First-principles data

gas-phase reaction Hf(MeCp)2(CH3)2 + Si(O)(OSiH3)2 → Hf(OSi(CH3)(OSiH3)2)(MeCp)2(CH3), second reactant: a molecular model of a silanone, which is an Si=O; surface modeled: silica
functional: ωB97M-V//ωB97X-D3(BJ)
remark: not checked against measurements
enthalpy of reaction at 298 K: -401.2 kJ/mol
ΔGr at 1 bar and 100 °C: -325.9 kJ/mol
ΔGr at 1 bar and 200 °C: -304.8 kJ/mol
ΔGr at 1 bar and 300 °C: -283.7 kJ/mol
ΔGr at 1 bar and 400 °C: -262.6 kJ/mol